{"compound": "2H-MoTe₂", "system": "Ptᵢ", "method": "HSE06", "remark": "this charge state isn't settled", "nearest-neighbour distance d_NN of Pt (neighbour: Te), charge +1 [Å]": 2.51}